DFT results

Task: estimate the r2SCAN result for B at the Σ11 (113)[1-10] symmetric tilt grain boundary in bcc Mo (one solute atom per 0.99 nm²) (remark: not checked against measurements).
Answer: surface binding energy of the solute relative to an interstitial site in bulk Mo, negative for binding, at the most stable site on either fracture surface -2.95 eV